| Formula | Symmetry | Theory | Average phonon frequency of the Tb atoms [1/cm] | Average phonon frequency of the Co atoms [1/cm] | Average phonon frequency of the Te atoms [1/cm] | Average phonon frequency of the S atoms [1/cm] | Average phonon frequency of the O atoms [1/cm] |
|---|---|---|---|---|---|---|---|
| triclinic Tb<sub>2</sub>Co(SO<sub>4</sub>)<sub>2</sub>(TeO<sub>3</sub>)<sub>2</sub> | P-1, no. 2 | r²SCAN+U | 133 | 215 | 187 | 687 | 478 |